{"formula": "NiPd3", "sg": "Cmcm", "xc": "r²SCAN", "energy above the convex hull [meV per atom]": 32, "cohesion energy [eV/atom]": 4.23, "mass per unit volume [g cm⁻³]": 11.12}
{"formula": "CsNa2CuS2", "sg": "I4/mmm", "xc": "r2SCAN+rVV10", "basal-plane hole effective mass [m0]": 4.9, "mh* (∥ c) [m0]": 1.1}
{"formula": "MgIn", "sg": "Pmma", "xc": "r²SCAN", "enthalpy of formation [eV/atom]": -0.12}
{"formula": "LaCuIn", "sg": "P-62m", "xc": "r²SCAN", "remark": "metallic, and in good metals electrons carry most of the heat", "electronic thermal conductivity LσT at 300 K (Wiedemann–Franz) [W/(m K)]": 9.8, "B/G ratio": 2.15, "longitudinal speed of sound [km s⁻¹]": 3.80, "shear-wave speed cs [km s⁻¹]": 2.03, "vm [km s⁻¹]": 2.27, "T_Debye [K]": 236, "κ_min [W/(m K)]": 0.53}
{"formula": "Bi2HfF11", "sg": "Ibam", "xc": "HSE06", "calculated energy band gap [eV]": 0.00}
{"formula": "ScRuAl3", "sg": "Pm-3m", "xc": "r²SCAN", "Sc-site Vzz [×10²¹ V/m²]": 4.01, "EFG asymmetry parameter η at the Sc site": 0.00, "magnitude of the Sc quadrupole coupling constant [MHz]": 21.3, "highest Sc NQR frequency [MHz]": 4.57, "Ru-site Vzz [×10²¹ V/m²]": 1.40, "EFG asymmetry parameter η at the Ru site": 0.00}
{"formula": "Sr2Ag4Zn5", "sg": "Fmmm", "xc": "r²SCAN", "Sr-site Vzz [×10²¹ V/m²]": 5.50, "EFG asymmetry parameter η at the Sr site": 0.05, "magnitude of the Sr quadrupole coupling constant [MHz]": 40.6, "highest Sr NQR frequency [MHz]": 6.76, "Ag-site Vzz [×10²¹ V/m²]": -6.46, "EFG asymmetry parameter η at the Ag site": 0.26}
{"formula": "ordered ScOBr0.5Cl0.5", "sg": "Pmm2", "xc": "r2SCAN+rVV10", "conduction-band effective mass [m0]": 1.90}